Calculated properties

[HSE06@PBE] AlGa6InN8 (P-42m), -2.4% biaxial strain in the (001) plane: computed Eg = 2.63 eV
[DFT (PBE)] NiCo2Si6 (P-3m1) (remark: doubtful: it includes the strain energy of another functional's geometry): formation energy = -0.45 eV/atom
[CHGNet 0.3.0 (machine-learned potential)] InAgO3 (R3m): V/N = 13.4 Å3/atom
[DFT (PBEsol)] SnSi3C2Ge2 (Pm): V/N = 15.5 Å3/atom
[MS2] B2 CoHf, at 4 GPa (remark: not the ground state): DOS within ~0.2 eV of EF = 0.475 states/eV per atom, mean magnitude of the group velocity on the Fermi surface = 5.591 10⁵ m/s, spin polarization P close to the Fermi level = 60.27 %
[DFT (PBEsol)] Mn2ZrPbO6 (R3): net magnetic moment μ = 0.20 μB/atom
[SevenNet-l3i5 (machine-learned potential)] TaZrYLu (Pmm2), -2.25% biaxial strain in the (001) plane: V/N = 24.3 Å3/atom
[MACE-MPA-0 (machine-learned potential)] AlAg2BC2 (P-6m2) (remark: doubtful: it relaxed to a cell whose proportions differ from the given one's by over 8%): frequency of the lowest Γ-point optical mode (negative values denote imaginary frequencies) = -222.7 cm-1
[LAK] Ti4FeS8 (C2/m), at 10 GPa: DOS within ~0.4 eV of EF = 0.387 states/eV per atom
[PET-MAD-S 1.6 (machine-learned potential)] ZnMgSe2 (P6_3mc): bulk modulus K = 53 GPa
[SevenNet-0 (machine-learned potential)] AlGa (Pm-3m): V/N = 17.6 Å3/atom
[MACE-MPA-0 (machine-learned potential)] zinc-blende CuCl (F-43m), -2% uniaxial strain along [001]: frequency of the lowest Γ-point optical mode (negative values denote imaginary frequencies) = 141.5 cm-1